SiF4(ads) → SiF3(ads) + F(ads) on tetragonal MoSi2(112) (Si termination, F precoverage 14.5 nm⁻²) (surface cell area 1.24 nm²) was studied in harmonic transition-state theory on rev-vdW-DF2 (remark: this method missed its lab check on clean surfaces' barriers; the layer has a lower arrangement that the search missed; the surface itself rearranges; counts from the reactant's rearranged layer; the top may be too high, as its layer is in a higher form than the reactant's; may include a further rebuilding of the surface; only an estimate, as no saddle converged), where its decadic logarithm of the reactive sticking coefficient at 300 °C in the absence of blocking by the layer equals -31.1. Within r2SCAN on r2SCAN+rVV10 geometries, the reaction Al-O + HCl → Al-Cl + H-O of one molecule with one Al-O bond in Al2O3 with an amorphous structure (one typical bond, r = 1.77 Å, θ(Al–O–Al) = 130°/134° to it, nearest neighbors of attacked Al: 5 O, of leaving O: 3 Al) (remark: the same calculation in r2SCAN+rVV10 missed its lab check on reaction energies; a learned potential made the glass; other bonds change too; the search is unsure in glasses with a metal; the molecule falls apart with no barrier; the attacked bond doesn't fully break; counted from a lower form of the glass) is found to have an E(product) − E(empty glass) − E(free molecule) of 2.44 eV. Within HSE, Hf on Si's site next to interstitial O in α-quartz SiO2 (space group P3221) (charge -1, spin 1/2, about C1 symmetry, nucleus: Si with 4 O at 1.59 to 1.63 Å, 2.96 Å from the atom with the most spin) is found to have a local spin population from Voronoi analysis of 0.000 electrons. the gas-phase ion-pair formation e⁻ + MoO2Cl2(NMe3) → MoO2Cl2⁻ + NMe3⁺ + e⁻ was studied in r2SCAN-D4//ωB97X-D3(BJ) (remark: not checked against measurements), where its thermochemical reaction threshold ΔE(0 K) equals 5.91 eV. a normal Si-Si bond close to the Si(001)/SiO2 interface in model 2 (1.9 Å into the Si from interface 1, total charge 0, reaction: Si-Si + H2O → Si-OH + H-Si) was studied in r2SCAN + transition-state theory with a kT/h prefactor (remark: one path at one site in one model; not checked against measurements), where its base-10 logarithm of the zero-point-corrected forward rate in s⁻¹ at 125 °C equals -7.1, its base-10 logarithm of the zero-point-corrected forward rate in s⁻¹ at 400 °C equals 1.3, its log10 of the backward rate constant in s⁻¹, including ZPE correction, at 125 °C equals -14.0 and its log10 of the backward rate constant in s⁻¹, including ZPE correction, at 400 °C equals -2.8. La-substituted wurtzite Al0.75Sc0.25N (16.7% cation-site substitution) (0% biaxially strained (0001) film, disorder represented by a single Al28Sc12La8N48 SQS, concerted polarization flip through the flat-layered hexagonal structure) was studied in DFT-LDA (remark: not checked against measurements), where its transition-state energy for polarization switching, relative to the initial polar state equals 274.1 meV per formula unit, its energy difference between the reversed and initial states at fixed dopant positions equals -6.6 meV per formula unit and its half the switched polarization along c equals 103.7 μC cm⁻². Within ωB97X-D3(BJ), the transition state of the gas-phase reaction MoOCl4 + Si(NH2)(OSiH3)3 → MoO(NHSi(OSiH3)3)Cl3 + HCl (singlet path; second reactant: a molecular model of an amino group on oxide; surface modeled: silicon oxynitride) is found to have a bond-forming H···Cl distance of 1.43 angstrom and a Mayer bond order of the incipient H···Cl bond of 0.69. Within r2SCAN-D4/SMD//B3LYP-D4, the aqueous-phase scission of the Si-C linkage by F⁻ in the SiF3-CH3 cluster representing a low-κ organosilicate dielectric (1 further explicit water, etchant at 1 mol/L, associative path) (remark: this method missed its lab check; with so few waters the separated reactants lie too high, so the etchant seems too reactive) is found to have a free energy of the pre-reaction complex with respect to the isolated reactants at 25 °C of 28.2 kJ/mol, a Gibbs free energy of the first intermediate (adduct) relative to the separated reactants at 25 °C of -46.5 kJ/mol, a Gibbs free energy change from the separated reactants to the second intermediate, an adduct, at 25 °C of -10.6 kJ/mol, a Gibbs energy of the third transition state relative to the separated reactants (Si-C breaks and H transfer, 25 °C) of 68.8 kJ/mol and a relative free energy of the product complex (PC) at 25 °C, with the sum of the isolated reactants set to zero of -147.9 kJ/mol.